Compound & Case & Theory & Zero-point correction to the activation barrier (from the adsorbed state) [eV] & Zero-point correction to the transition-state energy (relative to the separated reactants) [eV] & Zero-point correction to the co-adsorption energy of both molecules before reaction [eV] & Zero-point correction to the reaction energy (from the separated reactants to the separated products) [eV] \\
\hline
α-cristobalite SiO2(101) with 4.9 single silanols per nm² & etch step (*NH)SiF(CH3)2 + HF(g) + H2O(g) → *NH2 + H2O(g) + SiF2(CH3)2(g) (HF breaking the last Si-N back bond, with H2O as the proton's relay), 1.63 nm² cell & r²SCAN+rVV10 & -0.03 & 0.15 & 0.18 & 0.07 \\